Computed values

When a surface N atom (bonded to N and 2 Si; 4.0 Å below the adsorbate-free surface's top heavy atom) beside reacted XeF2 (split into Xe (with no bond to the surface) and 2 × F (on Si)) on amorphous Si₃N₄ surface with 4.3 NH₂ and 4.3 NH groups per nm² (surface coverage 0.86 nm⁻²) is calculated with r²SCAN+rVV10 (remark: one small patch, and a learned potential made the glass; the surface is metastable, as it has a lower form; other products may be lower), the bond length N-N is 1.47 Å, the shortest bond length N-Si is 1.71 Å and the longest bond length N-Si is 1.79 Å.